Formula & Symmetry & Method & Result \\
\hline
AgCuAl$_{2}$Te$_{4}$ & I-42m, #121 & HISS & second-order elastic constant C$_{13}$ 41.49 GPa; second-order elastic constant C$_{33}$ 71.05 GPa; second-order elastic constant C$_{44}$ 29.12 GPa; ν (Hill average) 0.312; longitudinal sound velocity v$_{l}$ (polycrystalline) 3.956 km s⁻¹; shear sound speed (polycrystalline) 2.069 km s⁻¹ \\
Ta$_{2}$VRh & P4/mmm, #123 & GGA-PBEsol & second-order elastic constant C$_{13}$ 182.9 GPa; second-order elastic constant C$_{33}$ 342.0 GPa; second-order elastic constant C$_{44}$ 79.76 GPa; ν (Hill average) 0.369; longitudinal sound velocity v$_{l}$ (polycrystalline) 4.823 km s⁻¹; shear sound speed (polycrystalline) 2.200 km s⁻¹ \\
GaWCN & P3m1 & GGA-PBEsol & second-order elastic constant C$_{13}$ 128.0 GPa; second-order elastic constant C$_{33}$ 466.6 GPa; second-order elastic constant C$_{44}$ 31.54 GPa; directionally averaged bare plasma frequency 3.421 eV; free-carrier plasma energy in the ab plane 3.294 eV; ħω_p,c 3.661 eV \\
Li$_{2}$ZnSiS$_{4}$ & I-42m, #121 & vdW-DF2 & second-order elastic constant C$_{13}$ 31.15 GPa; second-order elastic constant C$_{33}$ 63.78 GPa; second-order elastic constant C$_{44}$ 26.57 GPa; ν (Hill average) 0.276; longitudinal sound velocity v$_{l}$ (polycrystalline) 5.649 km s⁻¹; shear sound speed (polycrystalline) 3.142 km s⁻¹ \\